Simulation summary

## Rb3PoH (R-3m, rhombohedral), neutral H-site vacancy, 35-atom supercell
DFT (LDA) results
remark: doubtful: the moment doesn't fit the electron count, so bands are partly filled on this k-mesh
net spin moment of the cell: 0.750 μB
largest spin moment on one atom: 0.096 μB

## Mg2SiO4 (dimagnesium silicate) (P-3m1, trigonal), Bi substituting for Mg (site 2 of 2), 1 of 12 replaced
DFT (LDA) results
net spin moment of the cell: 1.001 μB
largest spin moment on one atom: 0.330 μB

## AgCuCdSiS4 (I-4, tetragonal), Sb substituting for Cd, 1 of 4 replaced
EV93 results
net spin moment of the cell: 0.992 μB
largest spin moment on one atom: 0.306 μB

## Cs2Li3GaO4 (Ibam, orthorhombic), neutral Li-site vacancy (site 1 of 2), 40-atom supercell
DFT-PBEsol results
net spin moment of the cell: 1 μB
largest spin moment on one atom: 0.090 μB

## Lu2Si2O7 (lutetium disilicate) (C2/m, monoclinic), Ta substituting for Lu, 25% Ta-doped
DFT (LDA) results
net spin moment of the cell: 2 μB
largest spin moment on one atom: 1.286 μB

## Cs3CoCl5 (I4/mcm, tetragonal), neutral interstitial Cl, 36-atom supercell
DFT-PBEsol results
net spin moment of the cell: 11 μB
largest spin moment on one atom: 2.392 μB

## CsI2Br (Pnma), neutral Br vacancy, 32-atom cell
r2SCAN+D3(BJ) results
net spin moment of the cell: 1 μB
largest spin moment on one atom: 0.458 μB

## AlBN2 (P-4m2, tetragonal), neutral N-site vacancy (next to 4 Al), 32-atom supercell
DFT-r2SCAN results
net spin moment of the cell: 0.999 μB
largest spin moment on one atom: 0.061 μB

## M-yttrium orthotantalate, La substituting for Ta, 1 of 8 replaced
DFT (LDA) results
net spin moment of the cell: 2 μB
largest spin moment on one atom: 0.412 μB

## Bi4Ta2O11 (P-1, triclinic), P substituting for O (site 4 of 11), 1 of 22 replaced
DFT-PBEsol results
net spin moment of the cell: 1 μB
largest spin moment on one atom: 0.408 μB

## Mg3Ga2Si3N8 (P-4), neutral Mg vacancy (site 2 of 2), 32-atom cell
r2SCAN+D3(BJ)-ATM results
net spin moment of the cell: 2 μB
largest spin moment on one atom: 0.360 μB

## RbLiMoO4 (lithium rubidium molybdate) (Cc, monoclinic), Pd substituting for Li, 1 of 4 replaced
DFT-r2SCAN results
net spin moment of the cell: 1 μB
largest spin moment on one atom: 0.641 μB

## ZrVO4F (C2/m, monoclinic), neutral Zr-on-vanadium antisite defect, 28-atom supercell
DFT-PBEsol results
net spin moment of the cell: 1 μB
largest spin moment on one atom: 0.294 μB

## Cs2TlTiBr6 (I4/mmm), Se substituting for Br, 1 in 18
DFT-r2SCAN results
net spin moment of the cell: 2 μB
largest spin moment on one atom: 0.881 μB

## ordered GaSe0.5S0.5 (R-3m, rhombohedral), neutral Ga-on-S antisite defect, 32-atom supercell
HSE06+D3(BJ) results
remark: doubtful
net spin moment of the cell: 0.000 μB
largest spin moment on one atom: 0.000 μB

## NaLiSeO4 (I-4, tetragonal), N substituting for O, 6.25% N-doped
r2SCAN+rVV10 results
net spin moment of the cell: 1 μB
largest spin moment on one atom: 0.584 μB

## BaLaF5 (C2/c), neutral F vacancy (3-fold site), 28-atom cell
DFT-PBEsol results
net spin moment of the cell: 1 μB
largest spin moment on one atom: 0.094 μB

## RbAg3Se2 (P-3m1), As substituting for Se, 1 in 12
DFT (LDA) results
remark: doubtful: the moment doesn't fit the electron count, so bands are partly filled on this k-mesh
net spin moment of the cell: 0.555 μB
largest spin moment on one atom: 0.255 μB

## chalcopyrite CGSe, vanadium substituting for Ga, 1 of 8 replaced
DFT-PBEsol results
net spin moment of the cell: 2 μB
largest spin moment on one atom: 1.853 μB

## W2S2SeTe (P3m1), neutral S vacancy (site 3 of 4), 36-atom cell
DFT (LDA) results
net spin moment of the cell: 0.000 μB
largest spin moment on one atom: 0.000 μB

## Li7TaO6 (R3, rhombohedral), Si substituting for Li (site 3 of 3), 3.57% Si-doped
DFT-PBEsol results
net spin moment of the cell: 1 μB

## wurtzite zinc monosulfide (P63mc, hexagonal), Nb substituting for Zn, 1 of 18 replaced
DFT-PBEsol results
net spin moment of the cell: 2.926 μB
largest spin moment on one atom: 1.501 μB

## Sr2ScRuO6 (C2/m, monoclinic), neutral Sr-site vacancy, 30-atom supercell
r2SCAN+D3(BJ) results
remark: not the ground state
net spin moment of the cell: 7 μB
largest spin moment on one atom: 1.440 μB

## ordered PbZr0.5Ti0.5O3 (Cm, monoclinic), H substituting for O (next to 2 Zr), 1 of 18 replaced
DFT-PBEsol results
remark: doubtful: two programs disagree under PBEsol
net spin moment of the cell: 0.958 μB

## In6AlP5Sb2 (R3m, rhombohedral), neutral In-site vacancy (site 1 of 6), 42-atom supercell
r2SCAN+D3(BJ) results
remark: doubtful
net spin moment of the cell: 1 μB

## Al4CO4 (aluminium tetraoxycarbide) (Cmc21, orthorhombic), Ti substituting for Al (site 2 of 3), 1 of 24 replaced
SOGGA results
net spin moment of the cell: 0.993 μB
largest spin moment on one atom: 0.808 μB

## NaBi2TaO6 (R3, rhombohedral), neutral Ta-site vacancy, 40-atom supercell
DFT (LDA) results
remark: doubtful
net spin moment of the cell: 0.000 μB
largest spin moment on one atom: 0.000 μB

## K2PtAs2 (C2/c), neutral As interstitial, 30-atom cell
r2SCAN+rVV10 results
remark: doubtful: the cell isn't fully relaxed
net spin moment of the cell: 1 μB
largest spin moment on one atom: 0.147 μB

## ordered AlP0.75As0.25 (Amm2, orthorhombic), neutral P-site vacancy (site 2 of 4), 32-atom supercell
v2-sregTM results
remark: doubtful
net spin moment of the cell: 0.325 μB
largest spin moment on one atom: 0.033 μB

## FrY2F7 (Cmmm), neutral F vacancy (site 2 of 3), 30-atom cell
DFT-PBEsol results
net spin moment of the cell: 1 μB
largest spin moment on one atom: 0.051 μB

## ZnRhF6 (R-3), Mo substituting for Rh, 1 in 4
DFT-r2SCAN results
net spin moment of the cell: 1 μB
largest spin moment on one atom: 0.643 μB

## RbKCaH4 (I4mm, tetragonal), neutral Ca-site vacancy, 35-atom supercell
WC results
net spin moment of the cell: 2 μB
largest spin moment on one atom: 0.196 μB